DFT results

* AlBAs2 (R3m), at 15 GPa: PBEsol change in cell volume -12.20 %
* AlB2-type ScB2, at 3 GPa: PBEsol change in cell volume -1.452 %
* quartz (SiO2) (P3121), at 4 GPa: PBEsol change in cell volume -9.392 %
* wurtzite CdSe (P63mc), at 1 GPa: PBEsol change in cell volume -1.820 %
* AlB2-type MgB2 (P6/mmm), at 10 GPa: PBEsol change in cell volume -5.903 %
* Ti2InC (P63/mmc), at 7.5 GPa: PBEsol change in cell volume -4.704 %
* sellaite (MgF2), at 3 GPa: PBEsol change in cell volume -2.751 %
* wurtzite ZnO (P63mc), at 4 GPa: PBEsol change in cell volume -2.542 %
* Ta2Si (I4/mcm), at 8 GPa: PBEsol change in cell volume -3.233 %
* hexagonal InGaO3 (P63/mmc), at 9 GPa: PBEsol change in cell volume -4.280 %